1. ordered Bi2Se1.5S1.5 (Pmc21): r²SCAN+D4 V/N 26.8 A^3/atom